Calculated properties

H-terminated Si(100)-(2×1), one H per dimer atom, etch step (*Ge)2(*SiH)SiF + HF(g) + H2O(g) → (*Ge)(*SiH)SiF2 + *GeH + H2O(g) (HF breaking the Si-Ge back bond, with H2O as the proton's relay; Ge in place of two of the site's Si neighbours), 1.18 nm² cell by HSE06-D3(BJ)//r²SCAN+rVV10 (remark: not checked against measurements) => co-adsorption energy of both molecules before reaction (negative if bound) -0.78 eV, reaction energy (from the separated reactants to the separated products) -0.53 eV, reaction energy (from the separated reactants to the adsorbed products, before desorption) -0.84 eV, desorption energy of the gaseous product 0.31 eV
a-SiO₂ (4.1 OH/nm²), etch step (*O)2SiF2 + H2O(g) + H2O(g) → (*O)SiF2(OH) + *OH + H2O(g) (H2O breaking the Si-O back bond, with a second H2O as the proton's relay; once the site has reacted with 1 HF), at the Si that starts bonded to F at 1.57, F at 1.58, O at 1.60 and O at 1.61 Å, whose 1.61 Å bond breaks, 1.45 nm² cell by HSE06-D3(BJ)//r²SCAN+rVV10 with a CCSD(T) cluster correction (remark: not checked against measurements; one patch of a glass that a learned potential made; one site of one small amorphous model; the surface is metastable, as it has a lower form) => co-adsorption energy of both molecules before reaction (negative if bound) -1.36 eV, reaction energy (from the separated reactants to the separated products) -0.42 eV
(111) surface of germanium with every outermost atom terminated by a single chlorine atom, etch step (*Ge)3GeCl + H2O(g) + H2O(g) → (*Ge)3Ge(OH) + HCl(g) + H2O(g) (H2O replacing Cl, with a second H2O as the proton's relay), 1.25 nm² cell by HSE06-D3(BJ)//r²SCAN+rVV10 with a CCSD(T) cluster correction (remark: not checked against measurements) => co-adsorption energy of both molecules before reaction (negative if bound) -0.40 eV, reaction energy (from the separated reactants to the separated products) 0.54 eV, reaction energy (from the separated reactants to the adsorbed products, before desorption) -0.01 eV, desorption energy of both gaseous products 0.55 eV
β-Si₃N₄(0001) with NH₂ and NH coverages of 6.0 and 6.0 nm⁻², etch step (*N)SnF3 + HF(g) + H2O(g) → *NH + H2O(g) + SnF4(g) (HF breaking the last Sn-N back bond, with H2O as the proton's relay; once the site has reacted with 2 HF; Sn in place of the reacting Si atom; the site also has a dative bond to *NH; the site also has a dative bond to *NH2), 1.50 nm² cell by HSE06-D3(BJ)//r²SCAN+rVV10 (remark: not checked against measurements) => co-adsorption energy of both molecules before reaction (negative if bound) -1.21 eV, reaction energy (from the separated reactants to the separated products) 1.47 eV, reaction energy (from the separated reactants to the separated products, at the best site found) 1.34 eV, reaction energy (from the separated reactants to the adsorbed products, before desorption) -1.52 eV, desorption energy of both gaseous products 2.99 eV